Simulation summary

## (010)-oriented Zn2CdHg3Te6 surface (space group Cm, no. 8), 6.7 Å film
r2SCAN meta-GGA results
calculated smallest direct gap: 1.911 eV

## (11-20)-oriented Ga2AlPAs2 surface (space group P3m1, no. 156), 7.9 Å film
PBEsol+D3 results
calculated smallest direct gap: 1.424 eV